| compound | system | functional | remark | result |
|---|---|---|---|---|
| Ga-Zn-O in the amorphous phase (Ga:Zn at. ratio 1:5) | O atom (bonded to 1 Ga and 2 Zn; 2.73 Å from the defect) at interstitial H (charge -1; as H on metal; nearest metals Zn at 1.6 Å, Zn at 1.7 Å, Zn at 2.5 Å, Zn at 3.0 Å and Ga at 3.0 Å) | r²SCAN | such values missed their lab check; a learned potential made the glass; usually not the lowest form at this charge; includes a lasting rearrangement of the glass | ¹⁷O C_Q 4.72 MHz; quadrupole asymmetry parameter η 0.21 |
| amorphous-phase Ga2O3 | O atom (bonded to 3 Ga at 1.84 to 1.98 Å) (the higher in coupling of 2 such), defect-free, quenched sample 5 | r²SCAN | such values missed their lab check; a learned potential made the glass | ¹⁷O C_Q 6.80 MHz; quadrupole asymmetry parameter η 0.42 |
| amorphous In-Ga oxide (In:Ga = 1:2) | O atom (bonded to 2 In and 1 Ga; 3.00 Å from the defect) at an O vacancy (charge 0; the missing O was bonded to 1 In and 2 Ga; nearest metals Ga at 1.2 Å, In at 2.2 Å, Ga at 2.6 Å, Ga at 2.8 Å and Ga at 3.5 Å) | HSE06 on r²SCAN geometries | such values missed their lab check; a learned potential made the glass | ¹⁷O C_Q 4.60 MHz |
| In-Zn-O in the amorphous phase (In:Zn at. ratio 5:1) | O atom (bonded to 3 In; 3.91 Å from the defect) at interstitial H (charge -1; as H on metal; nearest metals In at 1.8 Å, In at 2.2 Å, In at 2.8 Å, In at 3.0 Å and In at 3.3 Å) | r²SCAN | such values missed their lab check; a learned potential made the glass; the structure isn't a minimum in HSE06; usually not the lowest form at this charge | ¹⁷O C_Q 4.87 MHz; quadrupole asymmetry parameter η 0.42 |
| non-crystalline In–Ga–Zn oxide with [In]:[Ga]:[Zn] = 3:2:1 | O atom (of a hydroxyl; neighbours Ga at 1.86 Å (which has 4 O), In at 2.19 Å (6 O); H at 0.995 Å; 1.0 Å from the defect) at interstitial H (charge +1; as a hydroxyl; nearest metals Ga at 2.5 Å, In at 2.7 Å, Zn at 2.8 Å, Ga at 3.1 Å and In at 3.1 Å) | r²SCAN | such values missed their lab check; a learned potential made the glass; includes a lasting rearrangement of the glass; the sign means little, as η is near 1 | ¹⁷O C_Q 5.85 MHz; quadrupole asymmetry parameter η 0.83 |
| non-crystalline In–Ga–Zn oxide with [In]:[Ga]:[Zn] = 10:1:1 | O atom (bonded to 2 In and 1 Zn; 2.88 Å from the defect) at an O vacancy holding one H (charge +1; as H on metal; the missing O was bonded to 3 In and 1 Zn; nearest metals In at 2.2 Å, In at 2.3 Å, Zn at 2.7 Å, In at 2.7 Å and Zn at 3.6 Å) | LAK on r²SCAN geometries | such values missed their lab check; a learned potential made the glass | ¹⁷O C_Q -5.44 MHz |
| In-Zn-O in the amorphous phase (In:Zn at. ratio 1:5) | O atom (bonded to 1 In and 2 Zn; to 1 In and 3 Zn without the defect; 3.17 Å from the defect) at interstitial H (charge -1; as H on metal; nearest metals Zn at 1.7 Å, Zn at 1.7 Å, Zn at 1.9 Å, Zn at 3.1 Å and Zn at 3.2 Å) | LAK on r²SCAN geometries | such values missed their lab check; a learned potential made the glass; usually not the lowest form at this charge | ¹⁷O C_Q 1.34 MHz |
| amorphous In-Ga-Zn oxide (In:Ga:Zn = 5:1:6) | O atom (bonded to 3 In and 1 Zn at 2.00 to 2.34 Å), defect-free, quenched sample 7 | r²SCAN | such values missed their lab check; a learned potential made the glass | ¹⁷O C_Q 3.11 MHz; quadrupole asymmetry parameter η 0.58 |
| amorphous In-Ga-Zn oxide (In:Ga:Zn = 3:1:1) | O atom (bonded to 2 In and 1 Zn at 2.01 to 2.08 Å), defect-free, quenched sample 5 | HSE06 on r²SCAN geometries | such values missed their lab check; a learned potential made the glass | ¹⁷O C_Q 6.42 MHz |
| amorphous In2O3 | O atom (bonded to 3 In; 3.83 Å from the defect) at interstitial H (charge -1; as H on metal; nearest metals In at 1.9 Å, In at 2.0 Å, In at 2.9 Å, In at 3.3 Å and In at 3.4 Å) | HSE06 on r²SCAN geometries | such values missed their lab check; a learned potential made the glass; the structure isn't a minimum in HSE06; usually not the lowest form at this charge | ¹⁷O C_Q 3.73 MHz |
| Ga-Zn-O in the amorphous phase (Ga:Zn at. ratio 1:1) | O atom (bonded to 3 Ga and 1 Zn at 1.92 to 2.10 Å), defect-free, quenched sample 3 | HSE06 on r²SCAN geometries | such values missed their lab check; a learned potential made the glass | ¹⁷O C_Q -3.15 MHz |
| amorphous In-Ga-Zn oxide (In:Ga:Zn = 2:3:1) | O atom (bonded to 2 In and 1 Zn at 1.88 to 2.16 Å), defect-free, quenched sample 5 | r²SCAN | such values missed their lab check; a learned potential made the glass | ¹⁷O C_Q 2.67 MHz; quadrupole asymmetry parameter η 0.68 |